Calculated properties

Calculations on Cs₂BiOF₅ (I4mm, No. 107) with HLE17 yield a calculated band gap of 2.15 eV.
With LDA, we obtain for BaInPdCd (R3m, No. 160) (remark: without LO-TO splitting) a top optical phonon of 165 cm⁻¹.
Calculations on TaTiSi₂C₄ (P3m1, No. 156) with HSE06 yield a density of states within about 0.2 eV of the Fermi level of 0.222 states/eV per atom.
With PBEsol, we obtain for La₃As₂Sb (P-3m1, No. 164) a volume of 30.1 Å³ per atom.
With r2SCAN, we obtain for Ca₂TaO₄ (I4/mmm, No. 139) (at 2 GPa) a lattice constant a of 3.952 Å, a lattice constant c of 11.91 Å, a density of 5.804 g/cm³, a mean distance to the nearest neighbour of 2.050 Å and a mean distance from the Ca site to its 9 nearest neighbours of 2.662 Å.
With SCAN+rVV10, we obtain for In₃AlN₃P (P3m1, No. 156) an energy of formation of -0.31 eV per atom.
With PET-OMAD-S (machine-learned potential), we obtain for GaAl₂BP₄ (Pm, No. 6) a volume of 17.8 Å³ per atom.
Calculations on Zr₂AuCu (Pmm2, No. 25) with PBEsol (remark: without LO-TO splitting) yield a top optical phonon of 206 cm⁻¹.
Calculations on InGa₅P₃Sb₃ (P3m1, No. 156) ((11-20) in-plane biaxial strain of -1%) with LDA yield a calculated band gap of 0.00 eV.
With PBEsol, we obtain for NbSb4 (C2/c) a bulk modulus of 69 GPa.
Calculations on B₃PAsSb (P3m1, No. 156) ([0001] axis strained uniaxially by -1.6%) with MACE-MPA-0 (machine-learned potential) yield a volume of 14.6 Å³ per atom.
Calculations on BaPdBi₂O₆ (R3, No. 146) with r2SCAN (remark: without LO-TO splitting) yield a top optical phonon of 640 cm⁻¹.
Calculations on NbPdAl (I4mm) with SevenNet-l3i5 (machine-learned potential) (remark: without LO-TO splitting) yield a top optical phonon of 344 cm⁻¹.
With r2SCAN+D3(BJ), we obtain for BiTeI (C2/m, No. 12) a calculated smallest direct gap of 1.432 eV. Measurements on BiTeI (P-3m1) find a band gap of 0.38 eV.
With PBEsol, we obtain for CaAuZn₂ (R3m, No. 160) a resistivity at 300 K of 24.2 μΩ cm.
With MACE-MPA-0 (machine-learned potential), we obtain for Sc₄GeSe₂S (P2/m, No. 10) a shear modulus (Hill average) of 52.24 GPa, a Young's modulus (Hill average) of 126.0 GPa, a Poisson's ratio (Hill average) of 0.206, a longitudinal speed of sound in a polycrystal of 5.535 km/s, a transverse speed of sound in a polycrystal of 3.367 km/s and an elastic Debye temperature of 408.5 K.
Calculations on MgCd₃Zn₂O₆ (P3m1, No. 156) with PBEsol yield an elastic constant C44 of 17.98 GPa, a Poisson's ratio (Hill average) of 0.402, a longitudinal speed of sound in a polycrystal of 4.982 km/s, a transverse speed of sound in a polycrystal of 2.015 km/s and an elastic Debye temperature of 282.8 K.
Calculations on Co₇In (Fm-3m, No. 225) with PET-OMat-S (machine-learned potential) yield an energy of formation of 0.19 eV per atom.
With PET-OMat-S (machine-learned potential), we obtain for K₂InBiI₅Br (P1, No. 1) a bulk modulus of 11 GPa.
Calculations on Hf₄O (Pm-3m, No. 221) with r2SCAN yield an energy of formation of -1.12 eV per atom.
With HSE06, we obtain for NbNi2 (P6/mmm) (remark: doubtful: it includes the strain energy of another functional's geometry) an energy of formation of -0.05 eV per atom.
With HSE06, we obtain for CsRbAg₂BrCl₃ (Cm, No. 8) a volume of 33.5 Å³ per atom.
With LDA, we obtain for Cu₃PSSe₃ (Cm, No. 8) a volume of 18.6 Å³ per atom.
With GAM, we obtain for RbNaZn₂As₂ (P-3m1, No. 164) (remark: without LO-TO splitting) a top optical phonon of 213 cm⁻¹.